formula  space group  case  theory  remark  result
amorphous SiO2 of ordinary density, built by bond switching  -  one CO2 molecule, at one cell's lowest site, centred 2.98 Å from the nearest atom of the undisturbed glass, closest contact O to O 2.85 Å, at rest  r2SCAN+rVV10  the glass is a bond-switching model  7th highest harmonic normal-mode frequency of the gas species with the glass network fixed 70 cm-1; 8th highest harmonic normal-mode frequency of the gas species with the glass network fixed 50 cm-1
the reaction MoO2Cl2* → MoO2Cl* + Cl* on Mo(110) precovered with 7.1 CH3 per nm²  -  1.12 nm² cell  RPBE//rev-vdW-DF2  the layer rearranges into a higher form than its reference, and a lower one may exist  intrinsic activation energy of the surface step, from the adsorbed reactant 0.12 eV; E_TS relative to the gas-phase reactant 0.00 eV; change in apparent activation energy relative to the clean surface, both measured from the gas phase 2.40 eV
titanium aluminide  P4/mmm  freestanding NW (wire axis ∥ [110], D = 0.47 nm), indices of the four-atom cell, 3 atoms per repeat, as Al2Ti  RPBE on rescaled r2SCAN geometries  the relaxation wasn't fully converged  maximum atomic magnetic moment 1.24 Bohr magnetons; minimum atomic magnetic moment m_min (negative when opposite to the largest moment) 0.02 Bohr magnetons; sum of local magnetic moments per 3-atom cell 1.28 Bohr magnetons
gaseous SiFI2⁺  -  singlet, cation of: fluorodiiodosilyl radical  ωB97X-D3(BJ)  -  q_Hirshfeld(Si) 0.54 e; q_Hirshfeld(F) -0.11 e; Hirshfeld (stockholder) charge of each I atom 0.29 e
an O vacancy near the interface of orthorhombic Hf0.5Zr0.5O2(100) on amorphous SiO2  -  1.8 Å into the orthorhombic Hf0.5Zr0.5O2 from interface 2, total charge +1, reaction: H in the O vacancy → the vacancy + H on a nearby anion  r²SCAN  one path at one site in one model; an end point may not be fully relaxed; the path dips below its start; only H's modes are counted; not checked against measurements  ZPE(TS) − ZPE(initial state), H isotope -0.052 eV; ΔZPE of the forward barrier for D -0.037 eV; ZPVE correction to the reverse reaction barrier with H -0.170 eV; change in reverse barrier height due to zero-point energy, D case -0.120 eV; ZPE correction to ΔE_rxn with ordinary hydrogen (protium) 0.118 eV; ZPE correction to the reaction energy (D) 0.084 eV
monoclinic HfO2  P21/c  Te on O's site, on the O site with 3 Hf neighbours at a mean 2.08 Å, net spin 1 μB at charge +3 and 0 μB at charge +2, in a metastable form at charge +3  DD-r2SCAN  it has rearranged away from the named sites; one charge is never the lowest (negative U)  (+3/+2) thermodynamic transition level above the valence band edge 2.29 eV; (+3/+2) thermodynamic transition level below the conduction band edge 4.29 eV
near-interface trivalent silicon (two Si back bonds, one O back bond), HfO2 on Si(001)  -  0.6 Å into the Si from interface 2, the lower (001) face of Si against HfO2, total charge +1, reaction: Si-H + H on an anion → bare Si + H2  HISS + transition-state theory with a kT/h prefactor  one path at one site in one model; the reactants have a lower arrangement; the same calculation in HSE06 missed its lab check  log10 of the forward rate constant (s⁻¹) from the ZPE-corrected barrier at 125 °C -7.8; log10 of the forward rate constant (s⁻¹) from the ZPE-corrected barrier at 400 °C 0.9
O-deficient orthorhombic Pca2_1 ZrO2 with uncompensated vacancies on 1.56% of the O sites  -  (001) film at -2% biaxial strain, Zr32O63 cell  r2SCAN+rVV10  -  mass density 6.185 g/cm3; effective polar phonon frequency 327 cm-1
Si3N4 on polar GaN surfaces  -  Ga atom (bonded to 3 N at 1.92 to 1.98 Å; 1.8 Å from the defect's centre; 0.8 Å into the GaN from the interface at the Ga face (0001) of GaN) at an N vacancy (charge 0; spin moment 1 μB; 1.4 Å into the GaN from the interface at the Ga face (0001) of GaN) in a stack  r2SCAN ΔSCF on HSE06 geometries  atoms' shifts narrowly missed their lab check; one small model of the interface; the mean of any spin-split line; includes a move of the unpaired electrons, which photoemission may not show  Ga 2p XPS chemical shift relative to the average binding energy inside defect-free GaN -0.10 eV
amorphous Al2O3 with 7.2×10¹⁴ OH/cm²  -  GaCl3 adsorbed, 1.11 nm² cell  transition-state theory on optB88-vdW//r2SCAN+rVV10  not checked against measurements; includes a surface proton's move; one patch of a glass that a learned potential made; the slab has a lower form  Arrhenius activation energy of molecular desorption at 250 °C 1.89 eV; log10 of the rate constant for non-dissociative desorption in s⁻¹ at 150 °C -5.3; log10 of the rate constant for non-dissociative desorption in s⁻¹ at 250 °C -1.0; log10 of the rate constant for non-dissociative desorption in s⁻¹ at 350 °C 1.9; log10 of the rate constant for non-dissociative desorption in s⁻¹ at 450 °C 4.0
gaseous Si2Me6  -  name: hexamethyldisilane  ωB97M-V//ωB97X-D3(BJ)  not checked against measurements  VIE 8.66 eV; adiabatic IE 7.79 eV
oxygen interstitial defect in a-In-Ga-O, In/Ga = 2/1  -  at a site where it rests at charge 0 as a peroxide ion, with O bonded to Ga at 2.03 Å, In at 2.17 Å, In at 2.58 Å, and O bonded to Ga at 2.13 Å, In at 2.23 Å  r²SCAN  a learned potential made the glass; not checked against measurements, and a related check on crystals missed; one site in one model  (0/−2) thermodynamic transition level above the valence band edge 1.07 eV
Si–C bond-breaking reaction of SiF3-CH(SiH3)2 (a cluster modeling SiC or SiCO) with HF2⁻ in water  -  3 further explicit waters, etchant at 1 mol/L, associative path  ωB97M-V/SMD//B3LYP-D4  this method missed its lab check; the change with temperature is unreliable  activation free energy at 80 °C (largest rise from the reactants or any earlier minimum) 104.5 kJ mol⁻¹; log10 of the Eyring rate constant per bond (s⁻¹) at 80 °C and 1 M etchant -2.6
organosilica glass (SiCOH) with Si:CH3 = 3:1 (model composition Si30C10O55H30)  -  one Cl2 molecule, at one cell's lowest site, centred 2.39 Å from the nearest atom of the undisturbed glass, closest contact Cl to H 2.69 Å  rev-vdW-DF2 on r2SCAN+rVV10 geometries  not checked against measurements; the glass is a bond-switching model  energy of solution from the gas phase (negative if energetically favourable) -0.46 eV
amorphous InGaZnO4 with a low mass density of 5.24 g cm⁻³  -  O atom (bonded to 2 Ga and 1 Zn; 2.99 Å from the defect) at interstitial H (charge +1; as a hydroxyl; nearest metals In at 2.4 Å, In at 2.6 Å, Ga at 2.9 Å, Ga at 3.0 Å and Zn at 3.2 Å)  r²SCAN  not checked against measurements; a learned potential made the glass; without the cell's charged background, about 0.2 eV higher per unit of positive charge; with the core hole its sign may differ  initial-state contribution to the O 1s binding energy shift from the average over O atoms in the defect-free film -0.20 eV; O 1s BE shift (initial state only, same atom, defective minus pristine) 0.34 eV
elementary step cyclo[C(CH2CH2)CHCHCHCH]* → cyclo[C(CHCH2)CHCHCHCH]* + H* on the Ru(10-11) surface  -  -  rev-vdW-DF2  -  d(C–H) at the transition state for the bond being cleaved 1.42 Å; modulus of the imaginary harmonic frequency of the transition structure on a rigid slab 843 cm-1; Bader charge on the adsorbate in the transition state (net) -0.61 e; E_ZPE(TS) − E_ZPE(IS) -0.12 eV
gaseous ZnCl(OtBu)  -  -  PBE0-D3(BJ)  -  Zn-Cl bond distance, center to ligand 2.068 Å; Zn-O bond distance, center to ligand 1.757 Å; q(Zn) of the central atom, IAO 1.37 e; q_Bader(Zn), central atom 1.16 e
OH_S in free-standing monolayer 1T-PtS2  -  -  rev-vdW-DF2  its spin or shape changed in this method; such values missed their lab check  (+1/0) thermodynamic transition level above the valence band edge 0.90 eV; (+1/0) thermodynamic transition level below the conduction band edge 0.86 eV; (+1/0) transition level referenced to vacuum -5.66 eV; (0/−1) thermodynamic transition level above the valence band edge 1.64 eV; (0/−1) thermodynamic transition level below the conduction band edge 0.12 eV; (0/-1) transition level referenced to vacuum -4.92 eV
gaseous Mo(CO)2(NH3)  -  name: amminedicarbonylmolybdenum  r2SCAN-D4//ωB97X-D3(BJ)  a ground state's spin is unsure  E(triplet) − E(singlet) -0.01 eV
amorphous In-Ga-Zn-O (In:Ga:Zn = 1:1:4)  -  O atom (bonded to 2 Ga and 2 Zn; to 2 Ga and 1 Zn without the defect; 2.80 Å from the defect) at an O vacancy holding one H (charge -1; as H on metal; the missing O was bonded to 1 In, 1 Ga and 2 Zn; nearest metals Zn at 1.6 Å, In at 1.6 Å, Zn at 2.1 Å, Zn at 2.4 Å and Ga at 2.9 Å)  LAK on r2SCAN geometries  such values missed their lab check; a learned potential made the glass; it may ionize in a larger cell; metals trap two of the electrons, and in HSE06 such forms are almost never as stable as charge +1  oxygen-17 quadrupolar coupling C_Q 3.20 MHz
aqueous [Ni(NO3)2(H2O)4]  -  octahedral, triplet, ligand bound by 2 O; ligand, in any protonation state: nitrate  ωB97M-V/SMD//B3LYP-D4 with no outer waters  -  Wiberg bond index (WBI) for Ni–O(ligand) 0.17; lowest Ni–H2O bond order (Wiberg) 0.16; highest WBI among the Ni–H2O bonds 0.17
one Y atom on free-standing monolayer 1T-TiS2 with two S vacancies, one in each face and as close as they can be  -  -  rev-vdW-DF2 on r2SCAN+rVV10 geometries  the same calculation in r2SCAN+rVV10 missed its lab check; includes a lasting relaxation of the sheet; the empty opening is metastable  binding energy at the most stable site, relative to the free atom (positive = bound) 5.80 eV; transition-state energy for penetration relative to the free atom -4.91 eV; relative energy of the deepest site (zero: adatom on pristine sheet) 0.61 eV; transition-state energy for passing through the sheet, relative to an adatom on the pristine sheet 1.50 eV
CH4/Si(100)-p(2×2), clean surface with buckled dimers  -  coverage 0.85 per nm², intact  HSE06-D3//r2SCAN+rVV10  the same calculation in r2SCAN+rVV10 missed its lab check  E_ad (negative values indicate attraction to the surface) -0.24 eV
one CO2 molecule on suspended single-layer h-BN with a tetravacancy (one N plus its three neighbors) whose 6 edge atoms are substituted with O  -  -  RPBE-D3(0) on r2SCAN+rVV10 geometries  r2SCAN+rVV10 missed its lab check on the few such cases measured; partly strain, at r2SCAN+rVV10's lattice constant  potential energy at the permeation saddle point relative to infinite gas–sheet separation 0.65 eV; through-plane migration barrier (physisorbed state → TS) 0.84 eV; barrier from the energy minimum inside the pore to the highest point along the translocation pathway 0.25 eV